Computed values

r²SCAN+rVV10 run on TlCu2Te2 (space group I4/mmm) finished: formation energy = -0.18 eV per atom; vs experimental value: formation enthalpy -92 kJ/mol (298 K, EMF)